Calculations on HfTi2Fe3IrRh2Ga3 (space group Cm) with OFR2 yield a N(E) within ~0.4 eV of EF of 0.296 states/eV per atom.
Calculations on a neutral In_Te center (3-fold site) in Zr4InTe8 (space group R-3m) (26-atom supercell) with r2SCAN meta-GGA yield a N(E) within ~0.4 eV of EF of 0.490 states/eV per atom.
Calculations on a Ge_Ga center in Mg3Ni2Ga (space group Fd-3m) (1 in every 4 substituted) with DFT-LDA yield a N(E) within ~0.4 eV of EF of 0.443 states/eV per atom.
Calculations on a neutral Ga_i center in SrCa2Zn2Ga2 (space group R-3m) (28-atom supercell) with DFT (PBEsol) yield a N(E) within ~0.4 eV of EF of 0.419 states/eV per atom.
With DFT (PBEsol), we obtain for Cr2TiNbN4 (space group P1) a N(E) within ~0.4 eV of EF of 0.413 states/eV per atom and a maximum atom-resolved spin moment of 2.064 Bohr magnetons.
Calculations on a Pb_Al center in L12 titanium trialuminide (1 in every 24 substituted) with r2SCAN+SOC yield a N(E) within ~0.4 eV of EF of 0.541 states/eV per atom.
Calculations on Zr2AuC (space group P63/mmc) with HSE06 hybrid DFT yield a N(E) within ~0.4 eV of EF of 0.595 states/eV per atom.
With DFT (PBEsol), we obtain for Br substituting for O (4-fold site) in PbO2 (space group Pnma) (1 in 16) a N(E) within ~0.4 eV of EF of 0.091 states/eV per atom.
Calculations on a neutral Rh-on-Ni antisite in Mg4Rh3Ni (space group R-3m) (32-atom cell) with HSE06 hybrid DFT yield a N(E) within ~0.4 eV of EF of 0.365 states/eV per atom.
With rVV10, we obtain for NbMo3Se6Te2 (space group P3m1) a N(E) within ~0.4 eV of EF of 0.284 states/eV per atom.
Calculations on a Mo_Zr center in zirconium diboride (space group P-3m1) (1 in every 18 substituted) with sX-LDA yield a N(E) within ~0.4 eV of EF of 0.135 states/eV per atom.
Calculations on a N_O center (next to 1 Ru and 2 W) in RuWO5 (space group Amm2) (-0.75% biaxial strain in the (100) plane (indexed on the ordered cell), 10% N doping) with DFT-LDA yield a N(E) within ~0.4 eV of EF of 0.380 states/eV per atom.
With r2SCAN meta-GGA, we obtain for Fe substituting for Mn in B2 NiMn (space group Pm-3m) (1 in 16) a N(E) within ~0.4 eV of EF of 0.573 states/eV per atom, an electron spin polarization in an energy window around EF of -46.59 %, a net magnetic moment of the simulation cell (spin only) of 75.56 Bohr magnetons and a maximum atom-resolved spin moment of 3.874 Bohr magnetons.
Calculations on Nb3S4 (space group P63/m) with BEEF-vdW yield a N(E) within ~0.4 eV of EF of 0.458 states/eV per atom.
With r2SCAN meta-GGA, we obtain for TiTaGe (space group P31m) a N(E) within ~0.4 eV of EF of 0.743 states/eV per atom.
Calculations on In3GaNAs3 (space group P1) with HSE12 yield a N(E) within ~0.4 eV of EF of 0.040 states/eV per atom.
With DFT (PBEsol), we obtain for a neutral V_Al center (site 4 of 8) in IrRh2Al8 (space group P1) (33-atom supercell) a N(E) within ~0.4 eV of EF of 0.352 states/eV per atom.
With HSE03, we obtain for a neutral Ba vacancy (next to 4 Au and 3 Cu) in Ba2AuCu (space group Pmc21) (32-atom cell) a N(E) within ~0.4 eV of EF of 0.589 states/eV per atom.
With OFR2, we obtain for Ca5Ge3 (space group I4/mcm) (remark: doubtful: the average over energy may be far from the value at the Fermi level itself, and can even change the other way) a N(E) within ~0.4 eV of EF of 0.509 states/eV per atom.
With optB88-vdW, we obtain for a neutral In_Al center in In2AlPAs2 (space group P-3m1) (24-atom supercell) a N(E) within ~0.4 eV of EF of 0.453 states/eV per atom.
Calculations on Sc8Sn3GeSe4 (space group R-3m) with DFT-LDA yield a N(E) within ~0.4 eV of EF of 0.428 states/eV per atom.
Calculations on a neutral Pd_Ti center in TiPdNi4 (space group F-43m) (24-atom supercell) with DFT-LDA yield a N(E) within ~0.4 eV of EF of 1.228 states/eV per atom.
Calculations on a Ca_Sr center (12-fold site) in Ba11Sr3 (space group C2/m) (1 in every 6 substituted) with DFT (PBEsol) yield a N(E) within ~0.4 eV of EF of 1.719 states/eV per atom.
Calculations on Ag substituting for Sn (6-fold site) in Sn3As2Se6 (space group P-3) (1 in 9) with DFT (PBEsol) yield a N(E) within ~0.4 eV of EF of 0.198 states/eV per atom.